With PBEsol, we obtain for ZrAu4Ag (C2/m, no. 12) (remark: doubtful: the cells may differ in a second way, such as a distortion that only some of them made, so their differences needn't come from the stated change) a density of electronic states g(E) within roughly 0.2 eV on either side of the Fermi level of 0.473 states/eV per atom, an intraband plasma frequency ωp (isotropic average) of 4.510 eV and a bulk resistivity × MFP, directional mean of 14.78 10⁻¹⁶ Ω m².
Calculations on Sn2OFBr (Cmme) with PBEsol yield a volume of 19.7 Å^3/atom.
Calculations on YPdZnGe2 (I-4m2, no. 119) with r²SCAN yield a volume of 18.0 Å^3/atom.
Calculations on CaAuZn2 (R3m) with PET-MAD-S 1.6 (machine-learned potential) yield a ΔHf of -0.44 eV/atom.
Calculations on CaPbSeO6 (P312) with HSE06 yield a calculated Eg (direct) of 3.431 eV, a Hill-averaged shear modulus GH of 47.95 GPa, an aggregate Young's modulus Y (VRH) of 124.5 GPa, a single-crystal elastic constant C11 of 236.9 GPa, a single-crystal elastic constant C12 of 125.9 GPa and a single-crystal elastic constant C13 of 47.31 GPa.
Calculations on Pd2ZnAl (Fm-3m, no. 225) with TM yield a volume of 13.9 Å^3/atom.
Calculations on Ga2SbAs (R3m, no. 160) (4 + 4 superlattice) with r²SCAN yield a volume of 25.8 Å^3/atom.
Calculations on Ag2GaO4 (I4_1/a, no. 88) with MACE-MPA-0 (machine-learned potential) yield a volume of 11.9 Å^3/atom.
Calculations on SrBrCl (F-43m) with PET-OMAD-S (machine-learned potential) yield a Hill-averaged shear modulus GH of 10.23 GPa, an aggregate Young's modulus Y (VRH) of 27.87 GPa, a frequency of the highest optical mode at Γ in the computed cell of 160.0 cm^-1, an enthalpy of mixing ΔH_mix from the Fm-3m end members SrCl2 and SrBr2 of 15.70 meV per atom, a Poisson's ratio (Voigt–Reuss–Hill average) of 0.362 and a polycrystalline longitudinal sound velocity of 3.554 km s⁻¹.
With MACE-MPA-0 (machine-learned potential), we obtain for V2MoCr (Fm-3m, no. 225) (+1.5% uniaxial strain along [110]) a strain energy Es of 1.368 meV per atom and a uniaxial normal stress (compression negative) of 2.203 GPa.
With HLE16, we obtain for AgCuCdSiSe4 (I-4, no. 82) (+3.6% uniaxial strain along [110], other dimensions held) a calculated Eg (direct) of 1.244 eV.
Calculations on Si2CGe (P-4m2, no. 115) (-1.5% uniaxial strain along [100], other dimensions held) with PBEsol yield a density of electronic states g(E) within roughly 0.2 eV on either side of the Fermi level of 0.143 states/eV per atom, a strain energy Es of 1.763 meV per atom and a uniaxial normal stress (compression negative) of -2.415 GPa.
Calculations on ZrAgZn2 (F-43m) with MS2 yield a ΔHf of -0.16 eV/atom.
With mBJ, we obtain for BeAg2SnS4 (I-4, no. 82) a calculated energy gap of 1.82 eV.
Calculations on Pt3Mg (Pm-3m, no. 221) with HISS+SOC yield a lowest zone-centre optic mode frequency (negative when imaginary) of 126.0 cm^-1.
Calculations on Sc2PBi (P63/mmc) with PBEsol (remark: without LO-TO splitting) yield a maximum zone-center phonon frequency (no LO-TO splitting) of 337 cm^-1.
With r2SCAN+D3(BJ)-ATM, we obtain for AgAs3 (R-3m, no. 166) a density of electronic states g(E) within roughly 0.2 eV on either side of the Fermi level of 0.460 states/eV per atom and a mean magnitude of the group velocity on the Fermi surface of 9.149 10⁵ m/s.
With MACE-MPA-0 (machine-learned potential), we obtain for SrMgAg2 (R-3m, no. 166) a ΔHf of -0.27 eV/atom.
Calculations on NbNiSi (I4/mmm, no. 139) (on the lattice of ZrNiSi) with HSEsol+SOC yield a calculated energy gap of 0.00 eV.
Calculations on MgZr3Cu2NiAl2 (Amm2, no. 38) with AM05 yield a volume of 16.5 Å^3/atom.
Calculations on MnP-type palladium monosilicide (Pnma, no. 62) (-1.2% uniaxial strain along [001]) with PET-OMat-S (machine-learned potential) (remark: without LO-TO splitting) yield a maximum zone-center phonon frequency (no LO-TO splitting) of 364 cm^-1.
With PBEsol, we obtain for La2CdAl7 (P4mm, no. 99) (remark: without LO-TO splitting) a maximum zone-center phonon frequency (no LO-TO splitting) of 394 cm^-1.
With WC, we obtain for Zr3Pt3GeSi2 (Imm2, no. 44) (remark: doubtful: it includes the strain energy of another functional's geometry) a ΔHf of -1.05 eV/atom.
Calculations on Mg2Co3As (R-3m, no. 166) with HSE06 (remark: doubtful) yield a volume of 14.6 Å^3/atom.